Simulation summary

MACE-MPA-0 (machine-learned potential) run on Y2ZnO4 (space group R3m) finished: lowest zone-center optical phonon frequency (negative if imaginary) = 79.74 cm⁻¹
PET-OMat-S (machine-learned potential) run on InGaN2 (space group R3m) finished: lowest zone-center optical phonon frequency (negative if imaginary) = 106.9 cm⁻¹
r2SCAN meta-GGA run on rutile SnO2, (110) plane strained biaxially by +2%, remaining dimensions unchanged finished: lowest zone-center optical phonon frequency (negative if imaginary) = 142.8 cm⁻¹
DFT (PBEsol) run on TiNb2TaC4 (space group P2/m), under uniaxial strain of +3.6% in the [010] direction, other dimensions fixed finished: lowest zone-center optical phonon frequency (negative if imaginary) = 116.1 cm⁻¹